Computed values

With PBE, we obtain for baddeleyite TiO$_2$(100) (thickness t = 9.4 Å) (remark: doubtful: it includes the strain energy of another functional's geometry) a surface energy of 1.03 J/m2. In experiments on TiO2 (rutile, P42/mnm), the mean surface energy is 2.2 J/m² (calorimetry).
With PET-MAD-S 1.6 (machine-learned potential), we obtain for the (100) surface of Re3Ir (space group I4/mmm) (7.7 Å film) a surface energy of 3.76 J/m2.
Calculations on tetragonal AlKTe$_2$(101) (space group I4/mcm) (thickness t = 8.0 Å) with PET-MAD-S 1.6 (machine-learned potential) yield a surface energy of 0.36 J/m2.
With MACE-MPA-0 (machine-learned potential), we obtain for orthorhombic ordered Si$_{0.5}$Ge$_{0.5}$O$_2$(100) (space group Cmmm) (thickness t = 12.3 Å) a surface energy of 1.09 J/m2.
Calculations on the (001) surface of α-cristobalite SiO2 (space group P41212) (7.0 Å film) with PBE+D3 (remark: doubtful: it includes the strain energy of another functional's geometry) yield a surface energy of 1.95 J/m2. Measurements on SiO2 (amorphous) find a mean surface energy of 0.26 J/m² (296 K, total surface energy (enthalpy), heat of solution).
With MACE-MPA-0 (machine-learned potential), we obtain for rock-salt LaSe(001) (thickness t = 18.3 Å) a surface energy of 0.46 J/m2.
Calculations on orthorhombic ordered PdGe$_{0.5}$Si$_{0.5}$(100) (space group Pmn2$_1$) (thickness t = 7.0 Å) with PBE (remark: doubtful: it includes the strain energy of another functional's geometry) yield a surface energy of 1.30 J/m2.
Calculations on the (111) surface of Ag (space group Fm-3m) (9.6 Å film) with PET-OMat-S (machine-learned potential) yield a surface energy of 0.70 J/m2. In the lab, Ag (Fm-3m) shows a mean surface energy of 1.14 J/m² (crystal-vapor).
With PBEsol, we obtain for orthorhombic ZnGeN$_2$(100) (thickness t = 10.9 Å) a surface energy of 1.76 J/m2.
Calculations on orthorhombic Ta$_3$CN$_2$(010) (space group Amm2) (thickness t = 18.3 Å) with PBE (remark: doubtful: it includes the strain energy of another functional's geometry) yield a surface energy of 3.28 J/m2.
Calculations on trigonal Si$_2$CGe(11-20) (space group P3m1) (thickness t = 6.9 Å) with LDA (remark: doubtful: it includes the strain energy of another functional's geometry) yield a surface energy of 0.60 J/m2.
With vdW-DF-cx, we obtain for rhombohedral ZnSiN$_2$(11-20) (space group R3m) (thickness t = 9.2 Å) (remark: doubtful: it includes the strain energy of another functional's geometry) a surface energy of 1.52 J/m2.
Calculations on the (11-20) surface of NiTeSe (space group P3m1) (9.3 Å film) with PBEsol yield a surface energy of 0.77 J/m2.
Calculations on trigonal PdRb$_2$C$_2$(11-20) (space group P-3m1) (thickness t = 5.3 Å) with PBEsol yield a surface energy of 0.23 J/m2.
Calculations on the (100) surface of Pd2Au3Ag (space group C2/m) (11.6 Å film) with PBEsol yield a surface energy of 1.21 J/m2.
With PBE, we obtain for the (11-20) surface of Cd5S4Se (space group R3m) (4.2 Å film) a surface energy of 0.26 J/m2.
Calculations on monoclinic ordered Cd$_{0.25}$Zn$_{0.75}$O(010) (space group Cm) (thickness t = 6.6 Å) with PBE (remark: doubtful: it includes the strain energy of another functional's geometry) yield a surface energy of 0.95 J/m2.
Calculations on monoclinic ordered In$_{0.75}$Ga$_{0.25}$As(010) (space group Cm) (thickness t = 4.2 Å) with PBEsol yield a surface energy of 0.46 J/m2.
With PET-OMat-S (machine-learned potential), we obtain for hexagonal WSi$_2$(0001) (thickness t = 8.8 Å) a surface energy of 1.66 J/m2.
Calculations on the (010) surface of TaW (space group Cmmm) (6.9 Å film) with PBEsol yield a surface energy of 3.10 J/m2.
Calculations on trigonal NiCoFe(11-20) (space group P3m1) (thickness t = 4.0 Å) with PBE yield a surface energy of 2.07 J/m2.
Calculations on tetragonal HfCdAs$_2$O$_8$(100) (space group I-4m2) (thickness t = 10.3 Å) with PBEsol yield a surface energy of 0.51 J/m2.
With SevenNet-0 (machine-learned potential), we obtain for monoclinic InTe(010) (space group C2/m) (thickness t = 8.9 Å) a surface energy of -0.03 J/m2.
Calculations on hexagonal WHfN$_2$(11-20) (space group P-6m2) (thickness t = 5.8 Å) with PET-OMAD-S (machine-learned potential) yield a surface energy of 2.40 J/m2.
Calculations on monoclinic MoAs$_2$(100) (space group C2/m) (thickness t = 3.9 Å) with LDA (remark: doubtful: it includes the strain energy of another functional's geometry) yield a surface energy of 1.52 J/m2.
With PET-MAD-S 1.6 (machine-learned potential), we obtain for orthorhombic NbTa$_2$CN$_2$(010) (space group Amm2) (thickness t = 18.5 Å) a surface energy of 3.17 J/m2.
Calculations on cubic Ag$_2$O(111) (thickness t = 8.3 Å) with LAK (remark: doubtful: it includes the strain energy of another functional's geometry) yield a surface energy of 0.64 J/m2.
With MACE-MPA-0 (machine-learned potential), we obtain for the (110) surface of antifluorite K2O (space group Fm-3m) (4.5 Å film) a surface energy of 0.25 J/m2.
With PBE, we obtain for cubic YP(001) (space group Fm-3m) (thickness t = 5.6 Å) (remark: doubtful: it includes the strain energy of another functional's geometry) a surface energy of 0.74 J/m2.
Calculations on hexagonal MoHfN$_2$(11-20) (space group P-6m2) (thickness t = 4.4 Å) with revPBE (remark: doubtful: it includes the strain energy of another functional's geometry) yield a surface energy of 2.20 J/m2.
Calculations on t-HfO$_2$(100) (thickness t = 5.3 Å) with PBE (remark: doubtful: it includes the strain energy of another functional's geometry) yield a surface energy of 1.65 J/m2.
Calculations on trigonal AlTiN$_2$(11-20) (space group P3m1) (thickness t = 7.9 Å) with LDA (remark: doubtful: it includes the strain energy of another functional's geometry) yield a surface energy of 1.96 J/m2.